- Ba1 Ca1 O2 in R3̄m, rhombohedral: MACE-MPA-0 (machine-learned potential) mean atomic volume 26 Å³ per atom